Ga$_3$NP$_2$ (100) (space group I$\bar{4}$m2, No. 119), t$_{film}$ = 5.5 Å by HSEsol => calculated smallest valence-to-conduction band gap at the same k-point 1.198 eV
CoSrO$_6$At (space group P312, No. 149) by DFT (PBEsol) => electron effective mass 1.47 m0
plutonium oxychloride (space group P4/nmm, No. 129) by sX-LDA => net magnetic moment μ 1.67 μB/atom
Pb2Sn2HgS5 (space group Cm) by HISS+SOC => electron effective mass 0.33 m0
Ba$_2$GeO$_2$Te$_2$ (010) (space group P2$_1$/m, No. 11), t$_{film}$ = 9.6 Å by r2SCAN meta-GGA => E$_{surf}$ 0.35 J/m²
InZnLa$_6$ (100) (space group I4/mmm, No. 139), t$_{film}$ = 13.2 Å by SOGGA (remark: doubtful: it includes the strain energy of another functional's geometry) => E$_{surf}$ 0.83 J/m²
TaCo2B4 (space group Immm), (001) surface, 12.4 Å film by r²SCAN+rVV10 => electronic DOS in a window of about ±0.2 eV centered on the Fermi energy 0.445 states/eV per atom
Hg$_2$MgS$_3$ (100) (space group Cmc2$_1$, No. 36), t$_{film}$ = 12.3 Å by DFT (PBEsol) => E$_{surf}$ 0.23 J/m²
manganese(II) fluorosulfate (space group P$\bar{3}$, No. 147), free-standing 2D crystal, 2-layer slab by MACE-MPA-0+D3(BJ) (machine-learned potential) => cleavage energy E$_{cl}$ 0.17 J/m²
W$_5$V$_4$ (space group I4/mmm, No. 139), neutral tungsten on the vanadium site (W$_{\mathrm{V}}$), 27-atom host supercell by r2SCAN meta-GGA => electronic DOS in a window of about ±0.4 eV centered on the Fermi energy 0.717 states/eV per atom
cubic calcium metasilicate perovskite (space group Pm$\bar{3}$m, No. 221), selenium-for-oxygen substitution (SeO), 1-in-24 replacement by HSE06 hybrid DFT => average distance from the dopant site to its 2 nearest neighbors 2.176 Å, lattice volume change on a per-atom basis 6.394 %
indium(III) chloride, yttrium-for-indium substitution (YIn) in a sheet, 1-in-8 replacement by DFT (PBEsol) => EA 4.19 eV
MgCu2-type Ni$_2$Yb, neutral vacant ytterbium site (VYb), 24-atom host supercell by HSE06 hybrid DFT => spin polarization near E$_F$ -43.42 %, cell spin magnetic moment 7.444 μ_B, largest on-site spin moment 0.976 μ_B
Nb3Ti5C8 (space group R3m), Sc substituting for Ti (site 4 of 5), 6.67% Sc by HSE12s => electronic DOS in a window of about ±0.4 eV centered on the Fermi energy 0.193 states/eV per atom
Ni$_2$CoTi$_2$Si$_4$ (11$\bar{2}$0) (space group P3m1, No. 156), t$_{film}$ = 3.8 Å by HSE06 hybrid DFT => calculated energy gap 0.00 eV
Al$_5$P$_2$Sb$_3$ (11$\bar{2}$0) (space group R3m, No. 160), t$_{film}$ = 6.2 Å by PET-OMat-S+D3(BJ) (machine-learned potential) => E$_{surf}$ 0.78 J/m²
PtSeTe (space group P21/m), (010) surface, 9.8 Å film by DFT (PBEsol) => work function Φ 4.97 eV
ZrSc$_5$P$_6$ (space group C2/m, No. 12) by r2SCAN meta-GGA => unit cell dimension a 6.501 Å, cell length b 11.26 Å, c 6.501 Å, density ρ 3.716 g/cm^3, mean distance to the closest neighbouring atom 2.652 Å, cell angle beta (conventional cell) 109.5 deg
Sn$_3$Ge$_4$Si$_5$ (space group Pm, No. 6), boron-for-silicon substitution (BSi) (site 3 of 5), 1-in-10 replacement by r2SCAN meta-GGA => unit cell dimension a 7.012 Å, cell length b 4.038 Å, c 9.999 Å, average distance from the dopant site to its 4 nearest neighbors 2.168 Å, lattice volume change on a per-atom basis -3.418 %
1T-Ta2CS2 (space group P-3m1), sheet, 2 layers by r²SCAN+D3(BJ) => electronic DOS in a window of about ±0.2 eV centered on the Fermi energy 0.265 states/eV per atom
Pt$_4$Zr$_2$S$_6$AsSe$_5$ (space group Cm, No. 8), short dopant–dopant distance by r²SCAN+D3(BJ) (remark: doubtful: the result may have an error that comes from the set-up or the analysis) => pair association energy (negative favors association) -0.233 eV
Sn$_5$Ge$_9$ (space group Imm2, No. 44), indium-for-tin substitution (InSn) (site 3 of 5), 1-in-10 replacement by HSE06 hybrid DFT => electronic DOS in a window of about ±0.4 eV centered on the Fermi energy 0.130 states/eV per atom
AgLaOSe (space group P4/nmm, No. 129) by vdW-DF2 => mean atomic volume 22.2 Å³/atom
Ba3SmInS6 (space group R-3c), Hg substituting for In, 1 in 4 by DFT (PBEsol) => cell spin magnetic moment 19 μ_B, largest on-site spin moment 5.215 μ_B
Ag$_2$Sc$_6$CdMg$_3$ (space group I4mm, No. 107) by DFT (PBEsol) => mean atomic volume 21.1 Å³/atom
AgPt$_4$ (space group C2/m, No. 12) by EAM (force field) => mean atomic volume 15.1 Å³/atom
lead squarate (space group I4$_1$/amd, No. 141), neutral vacant carbon site (VC) (2-fold site), 36-atom host supercell by r2SCAN meta-GGA => cell spin magnetic moment 2 μ_B, largest on-site spin moment 0.686 μ_B
Mg2Pd4In3 (space group P-3m1) by r²SCAN-L => electronic DOS in a window of about ±0.4 eV centered on the Fermi energy 0.371 states/eV per atom
AgAu$_4$ (110) (space group C2/m, No. 12), t$_{film}$ = 3.4 Å by DFT (PBEsol) => E$_{surf}$ 1.31 J/m²
3R-tantalum(IV) sulfide (space group R3m, No. 160) by r²SCAN+D3(BJ) => electronic DOS in a window of about ±0.4 eV centered on the Fermi energy 0.618 states/eV per atom
hafnium digermanide (space group P3$_2$12, No. 153), tantalum-for-hafnium substitution (TaHf), 1-in-9 replacement by DFT (PBEsol) => substitution energy E$_{sub}$ 0.53 eV
YZrN2 (space group R-3m) by PET-OMAD-S (machine-learned potential) => G$_{VRH}$ 142.2 GPa, Hill-averaged Young's modulus 341.9 GPa, elastic stiffness constant C$_{11}$ 372.9 GPa, elastic stiffness constant C$_{12}$ 89.94 GPa, elastic stiffness constant C$_{13}$ 111.2 GPa, elastic stiffness constant C$_{33}$ 350.4 GPa